crystal	case	theory	Ga–Cl distance (bond formed in the reaction) [Å]	Mayer bond order (MBO) of the Ga–Cl bond created during the reaction
product adduct in the gas-phase ligand-exchange reaction of HfCl4 with Ga(CH3)3 to give Hf(CH3)Cl3 and Ga(CH3)2Cl	singlet	ωB97X-D3(BJ)	2.37	0.50
entrance-channel complex of the gas-phase SnCl2 + Ga(CH3)3 → Sn(CH3)Cl + Ga(CH3)2Cl exchange reaction	singlet	ωB97X-D3(BJ)	4.30	0.00
intermediate in the gas-phase ligand-exchange reaction CuCl + Ga(CH3)3 → Cu(CH3) + Ga(CH3)2Cl	singlet, with both the old and the new bonds	ωB97X-D3(BJ)	2.52	0.39